Simulation summary

Q: What does rev-vdW-DF2//r2SCAN+rVV10 give for the reaction N-H* + N-Mg(C5H5)* → (N)2Mg* + CpH (later ligand exchange; following N-H* + MgCp2 → N-Mg(C5H5)* + CpH; the grafted Mg is bonded to one N and two NH2 of the surface) on β-Si3N4(0001) terminated with 6.0 NH2 and 6.0 NH groups per nm² (A_cell = 1.50 nm²) (remark: r2SCAN+rVV10 missed its lab check on barriers)?
A: The E_a is 1.39 eV, the E(TS) − E(adsorbed products) is 0.28 eV and the overall barrier for reaction and desorption, taken as the largest uphill energy difference from any earlier to any later state is 1.63 eV.

Q: What does HSE06-D3(BJ)//r2SCAN+rVV10 with a CCSD(T) cluster correction give for the reaction O-H* + SiMe(OMe)3 + H2O → O-SiMe(OMe)2* + MeOH + H2O (first ligand exchange) on hydroxylated α-cristobalite SiO2(101) (single silanols, 4.9 OH/nm²) (A_cell = 1.63 nm²) (remark: r2SCAN+rVV10 missed its lab check on barriers)?
A: The intrinsic activation energy (adsorbed state to transition state) is 1.47 eV, the transition-state energy relative to the separated reactants is -0.35 eV, the E(TS) − E(adsorbed products) is 1.43 eV and the overall barrier for reaction and desorption, taken as the largest uphill energy difference from any earlier to any later state is 1.47 eV.

Task: estimate the HSE06-D3(BJ)//r2SCAN+rVV10 result for the reaction SiCl4(g) → SiCl3* + Cl* (dissociative adsorption; SiCl3 goes to the Ge rest atom and Cl to the Ge adatom) at an adatom and the nearest rest atom (bare Ge and bare Ge) on clean Ge(111)-2x2, adatom model (in-plane supercell area 1.66 nm²) (remark: r2SCAN+rVV10 missed its lab check on barriers).
Answer: ΔE‡ (from the adsorbed state) 0.53 eV, transition-state energy relative to the separated reactants -0.14 eV, E_a,rev 1.47 eV and max(E_j − E_i) over all states i and later states j of the reaction path 0.53 eV

Task: estimate the HSE06-D3(BJ)//r2SCAN+rVV10 with a ωB97M-V cluster correction result for the reaction Si-H* + Ti(OMe)4 → Si-Ti(OMe)3* + MeOH (ligand exchange on a hydrogen-ended surface) on H/Si(100)-(2×1) with one H at each end of every dimer (A_cell = 1.18 nm²) (remark: not checked against measurements).
Answer: intrinsic activation energy (adsorbed state to transition state) 1.35 eV, transition-state energy relative to the separated reactants 0.74 eV, E(TS) − E(adsorbed products) 0.88 eV and overall barrier for reaction and desorption, taken as the largest uphill energy difference from any earlier to any later state 1.35 eV